DFT results

Calculations on SnV<sub>2</sub>Ti (space group #131) with r2SCAN yield a titanium 3d occupation number per atom of 3.0, a centroid of the occupied Ti 3d PDOS (E<sub>F</sub> = 0) of -1.48 eV, a vanadium 3d occupation number per atom of 3.9, a centroid of the occupied V 3d PDOS (E<sub>F</sub> = 0) of -1.54 eV, a tin 5s occupation number per atom of 1.3 and a centroid of the occupied Sn 5s PDOS (E<sub>F</sub> = 0) of -8.56 eV.
With r²SCAN+rVV10, we obtain for Sr4Sn2Bi5 (space group P2/m) an ε″ (interband, 0.5 eV) of 54, an ε″ (interband, 0.75 eV) of 35, an ε″ (interband, 1 eV) of 26, an ε″ (interband, 1.25 eV) of 24, an ε″ (interband, 1.5 eV) of 19 and an ε″ (interband, 2 eV) of 12.
Calculations on AcRb<sub>2</sub>SbTe<sub>4</sub> (space group #10) with r²SCAN+SOC yield a r²SCAN energy gap with spin-orbit interaction of 1.23 eV.
With r2SCAN, we obtain for Au<sub>2</sub>CuLa<sub>2</sub> (space group #12) a zz component of the Cu electric-field-gradient tensor in its principal axis system of 6.40 ×10²¹ V/m², an EFG asymmetry (Cu) of 0.32, a Cu NQCC (absolute value) of 34.1 MHz and a highest zero-field quadrupole resonance frequency of the Cu nuclei of 17.3 MHz.